formula, method, "shortest C-Al distance (adsorbate C, surface Al) [angstrom]", "shortest C-Cu distance (adsorbate C, surface Cu) [angstrom]"
atomic C adsorbed on Al/Cu-terminated η2-CuAl(001) (axes b < c < a), rev-vdW-DF2, 2.04, 2.12